Within HSE, an interfacial Ge dangling bond (Si₂Ge back-bonds) at SiO2 on unstrained Si0.5Ge0.5(001) (1.4 Å into the Si0.5Ge0.5 from interface 1, total charge +1, reaction: Ge-H + H in a bond of the channel → bare Ge + H2) (remark: one path at one site in one model; this method missed its lab check) is found to have a relative IS energy (reference: neutral dangling bond alone + H2 gas + hole at Ev of Si0.5Ge0.5) of 0.24 eV, an E_saddle w.r.t. isolated dangling bond (q = 0) + H2(g) + hole at the Si0.5Ge0.5 VB edge of 1.02 eV and a relative energy of the final state (zero = isolated neutral dangling bond + H2 gas + hole at EV of Si0.5Ge0.5) of 0.16 eV.